According to PBE, K2AuBi (Cmcm) (remark: doubtful) has a direction-averaged optical dielectric constant of 9.392 and a static refractive index n(0) averaged over directions of 3.065.
According to PBEsol, TaAlPbBaO6 (F-43m, no. 216) has a direction-averaged optical dielectric constant of 5.655, a static refractive index n(0) averaged over directions of 2.378 and an optical birefringence (extraordinary minus ordinary) of 0.000.
According to PBE, CdAlInTe4 (I-4) (remark: doubtful) has a direction-averaged optical dielectric constant of 8.977 and a static refractive index n(0) averaged over directions of 2.996.
According to PBE+D3(BJ), magnesium tin lead oxide (MgSn2PbO4) (I4mm, no. 107) has a direction-averaged optical dielectric constant of 6.272 and a static refractive index n(0) averaged over directions of 2.505.
According to PBEsol, Sc2InAl2N5 (R-3m) has a direction-averaged optical dielectric constant of 7.957 and a static refractive index n(0) averaged over directions of 2.821.
In experiments on TiCaO3 (perovskite, Pnma), the electronic permittivity is 6.3, the refractive index is 2.38 (at 589 nm, single value) and the size of the birefringence is 0.017 (at 589 nm). At the PBEsol level, tetragonal TiCaO3 (I4/mcm, no. 140) shows a direction-averaged optical dielectric constant of 6.362, a static refractive index n(0) averaged over directions of 2.522 and an optical birefringence (extraordinary minus ordinary) of 0.012.
At the r2SCAN level, Zn4Li4AsP3 (P-43m, no. 215) shows a direction-averaged optical dielectric constant of 9.080, a static refractive index n(0) averaged over directions of 3.013 and an optical birefringence (extraordinary minus ordinary) of 0.000.
According to PBE, yttrium indium aluminum oxide (YInAl2O6) (R3, no. 146) has a direction-averaged optical dielectric constant of 4.026, a static refractive index n(0) averaged over directions of 2.006 and an optical birefringence (extraordinary minus ordinary) of -0.085.
According to PBE, InAlO3 (R32) has a direction-averaged optical dielectric constant of 4.165, a static refractive index n(0) averaged over directions of 2.041 and an optical birefringence (extraordinary minus ordinary) of -0.077.
Experiment gives PbZrO3 (Pbam) an electronic permittivity of 4.8 and a refractive index of 2.16 (at 589 nm, least principal value). According to r2SCAN, lead zirconium oxide (PbZrO3) (P4mm, no. 99) has a direction-averaged optical dielectric constant of 5.552, a static refractive index n(0) averaged over directions of 2.356 and an optical birefringence (extraordinary minus ordinary) of -0.062.
According to PBEsol, BeZnCdTe3 (Cc) has a direction-averaged optical dielectric constant of 8.528 and a static refractive index n(0) averaged over directions of 2.920.
According to PBEsol, thallium silver aluminum fluoride (TlAgAl2F8) (I4/mmm, no. 139) has a direction-averaged optical dielectric constant of 2.751 and a static refractive index n(0) averaged over directions of 1.659.